Computed values

r²SCAN gives tetragonal RuNiGe₂ (P4/mmm, no. 123) an average volume per atom of 13.2 A^3/atom.
PBE+D3(BJ) gives orthorhombic NbW₂MoSe₈ (Imm2, no. 44) ((010)-plane biaxial strain: +2.25%, cell clamped out of plane) an average nearest-neighbor distance of 2.557 Å, a shortest Se nearest-neighbour distance of 2.550 Å and a maximum first-shell Se–neighbour separation r_max of 2.591 Å.
SevenNet-0 (machine-learned potential) predicts that tetragonal Mn₂FePd₉ (P4/mmm, no. 123) has an average volume per atom of 15.1 A^3/atom.
r²SCAN predicts that Mg6CdZnO8 (C2/m) has a computed electronic band gap of 3.21 eV.